Simulation summary

We ran r²SCAN on h-BN-like AlN with 8.33% Lu substitution on the cation sublattice, layers constrained to be planar (in-plane cell vectors of the wurtzite phase's (0001) plane scaled by -3% biaxial strain, one special quasi-random Al₄₄Lu₄N₄₈ cell) (remark: the same calculation in HSE06 missed its lab check) and found that its computed bandgap (counting any defect levels) is 3.68 eV. We ran r²SCAN on a vacancy of Se in 2H-WSe2 (space group P63/mmc) (2H polytype, at the measured lattice, charge 0, atom: W with 5 Se at 2.49 to 2.53 Å, 2.5 Å from the defect) (remark: the vacancy's electrons may be shared out unevenly) and found that its net Bader charge on W in the ground state is 0.91 e and its change in W Bader charge relative to the perfect crystal is -0.17 e. We ran HSE06 ΔSCF on r²SCAN geometries on a Ga atom (neighbours O at 1.89, 1.97, 1.98 and 2.04 Å; H at 1.57 Å; nearest metal Zn at 2.67 Å; 1.57 Å from the defect) at interstitial H (charge -1; as H on metal; nearest metals Ga at 1.6 Å, In at 2.5 Å, In at 2.8 Å, In at 3.1 Å and Ga at 3.2 Å) in amorphous InGaZnO₄ (remark: not checked against measurements; a learned potential made the glass; usually not the lowest form at this charge; without the cell's charged background, about 0.2 eV higher per unit of positive charge) and found that its ΔEB(Ga 2p) with respect to the pristine-film Ga average is -0.31 eV. When 1/3[1̄21̄0](101̄0) slip in hexagonal Ru (space group P6₃/mmc) (εxx = εyy = +2%, with x and y in the plane) is calculated with LDA on r²SCAN geometries (remark: not checked against measurements), the γus (normal and lateral relaxation) is 1304 mJ/m². When the reaction [C5H9O2]* + HfCp(NMe2)3 → NMe2* + [C5H9O2]Hf(C5H5)(NMe2)2 (HfCp(NMe2)3 = (cyclopentadienyl)tris(dimethylamido)hafnium) at a full inhibitor layer of pivalic acid (bound by tBuCOOH + OH* → C5H9O2* + H2O; 2.8 per nm²) on amorphous SiO₂ surface bearing 4.1 OH groups per nm² (cell footprint 1.45 nm², gas pressure set to 10 Pa) is calculated with transition-state theory on HSE06-D3(BJ)//r²SCAN+rVV10 (remark: not checked against measurements; a spectator ligand has slipped on or left its metal; one patch of a glass that a learned potential made; the slab has a lower form; with estimated vibrations), the log10 of the first-order rate constant for reaction of the adsorbed species, in s⁻¹, at 250 °C is -16.8. We ran PBEsol (partly with r²SCAN force constants) + T-matrix and Boltzmann transport on the point defect Ru_Ge in Ge (charge q = 0, n_def = 1×10²⁰ cm⁻³) (remark: the same calculation in r2SCAN missed its lab check; from a small supercell, whose images affect the defect strongly; the host's gap nearly or wholly closes in this functional; sensitive to a small gap between the defect's levels) and found that its mean defect scattering rate of 0.5 THz phonons is 0.022 ns⁻¹, its mean defect scattering rate of 1 THz phonons is 0.48 ns⁻¹, its mean defect scattering rate of 1.5 THz phonons is 7.2 ns⁻¹, its mean defect scattering rate of 2 THz phonons is 59 ns⁻¹, its mean defect scattering rate of 3 THz phonons is 56 ns⁻¹ and its mean defect scattering rate of 4 THz phonons is 6.3 ns⁻¹. We ran r²SCAN on Co substituting for Cu at the (111) coherent twin boundary in cubic Cu (space group Fm3̄m) (remark: an electronic state is unsure) and found that its magnetic moment of Co at the site nearest the fault plane is 1.80 Bohr magnetons and its m_Co away from the fault (bulk-like site) is 1.83 Bohr magnetons. When a surface Hf atom (bonded to 6 O, and to Cl of the adsorbate; 1.6 Å below the adsorbate-free surface's top heavy atom; one of 3 alike) beside intact adsorbed ZrCl4 on HfO₂(1̄11) (monoclinic, hydroxylated, 2.3 terminal OH nm⁻² + 2.3 bridging OH nm⁻²) (adsorption density 0.76 nm⁻²) is calculated with r²SCAN on r²SCAN+rVV10 geometries (remark: at best metastable, as a reacted form is lower; a bond of the surface opens), the Hf Bader charge (ground state) is 2.63 e, the Bader charge of Hf with the core hole (hole charge included) is 2.75 e and the max–min spread in initial-state Hf 4f7/2 chemical shifts among like atoms is 0.31 eV. We ran optB88-vdW//rev-vdW-DF2 on the dissociation of adsorbed BN(CH₃)₂ into adsorbed N(CH₃)₂ and B on Mo(110) (remark: not checked against measurements) and found that its reaction energy relative to isolated adsorbed species, without coadsorbate interactions is 0.48 eV. We ran HSE on the point defect Vac_Y in cubic Y₂O₃ (space group Ia3̄) (charge +1, spin 1, on the Y site with 6 O at a mean 2.28 Å, about C1 symmetry, nucleus: O with 4 Y at 2.29 to 2.31 Å, 6.38 Å from the atom with the most spin, mean of 2 alike) (remark: the state is in doubt) and found that its smallest-magnitude principal value of the ¹⁷O hyperfine tensor is -0.01 MHz, its ¹⁷O principal hyperfine coupling constant (middle by magnitude) is -0.02 MHz, its principal component of A(¹⁷O) with the largest absolute value is -4.55 MHz and its core-polarization contribution to the ¹⁷O isotropic hyperfine coupling constant is 1.18 MHz. When the gas-phase dissociation VO(OMe)3 → V(OMe)3 + O is calculated with PBE0-D3(BJ)//ωB97X-D3(BJ) (remark: not checked against measurements), the bond strength (BDE, 0 K) is 5.90 eV. When the gas-phase protolysis NiCp2 + N2H4 → Ni(NH2NH)Cp + CpH is calculated with transition-state theory with Eckart tunneling on r²SCAN-D4//ωB97X-D3(BJ) (remark: the same calculation in ωB97M-V missed its lab check on rates; needs a change of spin, so may be far slower), the log10 of the HPL rate coefficient (cm³ molecule⁻¹ s⁻¹) on the triplet PES at 100 °C is -29.6, the log10 of the HPL rate coefficient (cm³ molecule⁻¹ s⁻¹) on the triplet PES at 200 °C is -26.2, the log10 of the HPL rate coefficient (cm³ molecule⁻¹ s⁻¹) on the triplet PES at 300 °C is -23.9 and the log10 of the HPL rate coefficient (cm³ molecule⁻¹ s⁻¹) on the triplet PES at 400 °C is -22.3. When O/Rh(100) (fcc) with one O adatom per cell (surface cell area 116 Å²) is calculated with r²SCAN, the mean Rh-O nearest-neighbour distance for bonds between added atoms and the substrate is 2.13 Å. When the reaction C3H9Si* + H2 → C3H10Si + H* at a full inhibitor layer of hexamethyldisilazane (bound by SiMe3(NHSiMe3) + H* → SiC3H9* + SiC3H11N; 2.7 per nm²) on amorphous Al₂O₃ surface bearing 7.2 OH groups per nm² (cell footprint 1.11 nm², gas pressure set to 10 Pa) is calculated with transition-state theory on HSE06-D3(BJ)//r²SCAN+rVV10 (remark: r2SCAN+rVV10 missed its lab check on layers' densities and losses; one patch of a glass that a learned potential made; the slab has a lower form; with estimated vibrations), the log10 of net reaction events per site per second at 150 °C, disregarding competing reactions is -23.8, the log10 of net reaction events per site per second at 250 °C, disregarding competing reactions is -18.8, the log10 of net reaction events per site per second at 350 °C, disregarding competing reactions is -15.4 and the log10 of net reaction events per site per second at 450 °C, disregarding competing reactions is -12.9. When a surface Si atom (bonded to 3 Si, and to S of the adsorbate; 0.5 Å below the adsorbate-free surface's top heavy atom) beside intact adsorbed H2S on bare Si(100), with buckled dimers (p(2×2)) (coverage 0.85 per nm²) is calculated with HSE06 ΔSCF on r²SCAN+rVV10 geometries (remark: its lab check passed, but had no case like this; at best metastable, as a reacted form is lower), the Si 2p3/2 core-level binding energy (CLBE, from the surface's pre-adsorption vacuum level, aligned to one measured peak) is 105.04 eV and the Si 2p3/2 chemical shift referenced to the substrate's own Si 2p3/2 line is 0.74 eV. We ran r²SCAN+rVV10 on the etch step (*Ge)2SiCl2 + HCl(g) → (*Ge)SiCl3 + *GeH (HCl breaking the Si-Ge back bond; once the site has reacted with 1 Cl2) on chlorine-passivated Si₀.₅Ge₀.₅(100)-2×1 surface with a single Cl bonded to every dimer atom (cleavage of the 2.37 Å bond of the Si initially coordinated by Cl at 2.03 and 2.09 Å and Ge at 2.37 and 2.43 Å, cell area 1.22 nm²) (remark: includes the strain of a crowded layer; one random arrangement of the alloy; other bonds change too) and found that its product Si-Cl bond length (new bond) is 2.04 Å and its product Ge-H bond length (new bond) is 1.73 Å.